Calculations on Pd4Ag2ZnHg (P4/mmm) (1 + 1 superlattice) with SCAN yield a computed band gap of 0.00 eV.

With r²SCAN, we obtain for CoNiCu2 (Imm2) a density of states within about 0.4 eV of the Fermi level of 0.664 states/eV per atom, a spin polarisation near the Fermi level of -52.95 % and a largest spin moment on one atom of 1.914 μB.